1. bare Ru(0001) slab, surface Ru atom (bonded to 9 Ru, and to 2 C of the adsorbate; 0.1 Å above the adsorbate-free surface's top heavy atom) beside intact adsorbed Pt(MeCp)Me3, adsorption density 0.99 nm⁻²: r²SCAN ΔSCF on r²SCAN+rVV10 geometries (remark: its lab check passed, but had no case like this; partly dissociated, with a bond stretched by over 18%; at best metastable, as a reacted form is lower) core-level Ru 3d5/2 binding energy (from the Fermi level, calibrated to one measured line) 279.74 eV, core-level Ru 3d5/2 binding-energy shift (relative to the substrate's own line) -0.25 eV, initial-state part of the Ru 3d5/2 shift (relative to the substrate's own line) -0.22 eV, final-state (screening) part of the Ru 3d5/2 shift (relative to the substrate's own line) -0.03 eV
2. bare RuAl(110), surface Ru atom (bonded to 6 Al and 4 Ru, and to O of the adsorbate; level with the adsorbate-free surface's top heavy atom) beside intact adsorbed phenol, coverage 1.00 per nm²: PBEsol ΔSCF on r²SCAN+rVV10 geometries (remark: its lab check passed, but had no case like this; its calibration, in a metal, may not carry over) core-level Ru 3d5/2 binding energy (from the Fermi level, calibrated to one measured line) 278.63 eV